First-principles data

A Co-for-Y substitution in trigonal YOF was studied in r²SCAN (remark: this charge state isn't settled), where its Q_Bader(Co), q = +3 equals 1.73 e.

Within PBEsol ΔSCF on r2SCAN+rVV10 geometries, a surface Zn atom (bonded to 3 O, and to C of the adsorbate; 1.0 Å below the adsorbate-free surface's top heavy atom) beside reacted GaEt3 (split into C4H10Ga (on O) and C2H5 (on Zn)) on hydroxylated wurtzite ZnO(0001), with 5.6 bridging OH per nm² (coverage 0.92 per nm²) (remark: its lab check passed, but had no case like this; the slab has an unscreened polarization field; the slab's own field lowers the top's lines by roughly 0.2 eV against the substrate's; its calibration, in a metal, may not carry over; other products may be lower) is found to have an EB(Zn 2p3/2) (adsorbate-free surface E_vac = 0, calibrated to one experimental line) of 1023.97 eV.

The band of the antisymmetric C-H stretch of CH3 bonded to N (the lower in wavenumber of 2 such; 5 modes per cell) at the reacting site after the step Si-H* + Hf(NEtMe)4 → Si-Hf(NEtMe)3* + HNEtMe on Si0.5Ge0.5(100)-(2×1), with one H on each dimer atom (1.2 nm² cell) was studied in r2SCAN+rVV10 (remark: one random arrangement of the alloy; the product may have lower forms), where its lowest harmonic normal-mode frequency within the band equals 2974 cm⁻¹, its harmonic vibrational frequency of the band's highest mode equals 3019 cm⁻¹, its harmonic wavenumber for polarization perpendicular to the surface equals 2995 cm⁻¹ and its IR frequency in the harmonic approximation, with the E-field along the surface equals 2986 cm⁻¹.

Cl on O's site next to N on O's site in monoclinic ZrO2 [P21/c] (charge +3, spin 1/2, on the O site with 3 Zr at a mean 2.09 Å and the O site with 3 Zr at a mean 2.09 Å, about C1 symmetry, nucleus: Zr with 7 O at 2.07 to 2.29 Å, 3.02 Å from the atom with the most spin) was studied in HSE06 (remark: the isotropic part is numerically unsure by about 3 MHz; the isotropic part lacks core polarization), where its isotropic hyperfine parameter a for zirconium-91 equals -10.9 MHz.

a Si vacancy defect near the (111) Si/SiO₂ interface (Si side of interface 1, 4.0 Å in, site bound to 4 Si) was studied in HISS (remark: one site in one model; one charge is only metastable; a nearby site is lower; a lower state of another sort isn't counted; the same calculation in HSE06 missed its lab check), where its defect level (+2/+1) above EV of silicon equals -0.20 eV and its defect level (-1/-2) above EV of silicon equals 1.51 eV.

Within r2SCAN with HSE06 band edges, a Ca-for-Ga substitution in corundum-type Ga₂O₃ (growth conditions chosen to minimise the dopant's formation energy, chemical potentials of -5.74 eV (Ca) and -3.53 eV (Ga) referenced to the elements) (remark: not checked against measurements) is found to have a formation energy in the +1 charge state with the Fermi level at the valence band maximum of 2.79 eV, a formation energy in the -1 charge state with the Fermi level at the valence band maximum of 4.29 eV and a ΔHf (EF = E_VBM + Eg/2) of 1.97 eV.

The reaction Y* + 3 F* + HNMe2(g) → Y vacancy + YF2(NMe2)(g) + HF(g) at a top Y atom (originally bonded to 3 O and 3 F) on fluorinated bixbyite Y₂O₃(111) with 3.1 F/nm² (A = 1.94 nm² per surface cell) was studied in r2SCAN+rVV10 (remark: this method missed its lab check on which materials etch), where its overall energy of reaction per atom etched equals 10.13 eV.

Within harmonic transition-state theory on RPBE//rev-vdW-DF2, decomposition of adsorbed HCOOH to adsorbed HCO and adsorbed OH on Ru(101̄5) with 8.9 preadsorbed O atoms per nm² (lateral cell area: 1.35 nm²) (remark: the layer rearranges into a higher form than its reference, and a lower one may exist; the barrier may be too high, as the path starts above the reactants' lowest state; the search may have missed a lower arrangement of the layer) is found to have a log10 of the site-normalized backward rate constant in s⁻¹ at unit coverages, 300 °C of 2.0.